DFT results

DFT-HSE06 gives ZrCu2Sn2 (I4/mmm) a lowest zone-centre optic mode frequency (negative when imaginary) of 46.33 cm⁻¹. PET-OMat-S (machine-learned potential) gives La3CuN (P4/mmm) a lowest zone-centre optic mode frequency (negative when imaginary) of 75.07 cm⁻¹. DFT-PBEsol predicts that GdTaO4 (P2/c) has a lowest zone-centre optic mode frequency (negative when imaginary) of 105.7 cm⁻¹. PET-OMat-S (machine-learned potential) gives NaAgSe (F-43m) a lowest zone-centre optic mode frequency (negative when imaginary) of 74.59 cm⁻¹. DFT-HSE06 gives CsFeF6 (R-3m) (on the lattice of CsOsF6) a lowest zone-centre optic mode frequency (negative when imaginary) of 21.63 cm⁻¹. DFT (LDA) gives Ca4N2ClI (P-6m2) (-3% uniaxial strain along [11-20]) a lowest zone-centre optic mode frequency (negative when imaginary) of 69.27 cm⁻¹. DFT-r2SCAN predicts that Mg3Cd3Se2Te4 (P3m1) (+0.5% biaxial strain in the (0001) plane) has a lowest zone-centre optic mode frequency (negative when imaginary) of 21.01 cm⁻¹, a direction-averaged optical dielectric constant of 5.852 and a direction-averaged n(0) of 2.419. DFT-r2SCAN predicts that HgCd3STe3 (R3m) has a lowest zone-centre optic mode frequency (negative when imaginary) of 19.13 cm⁻¹.